LDA gives KRbHfCl6 in F-43m, no. 216 (remark: doubtful) a hole eff. mass (directional harmonic avg.) of 1.753 m₀.

LDA (VWN) gives a two-dimensional structure of rhombohedral bismuth telluride (1 monolayer) a hole eff. mass (directional harmonic avg.) of 0.528 m₀.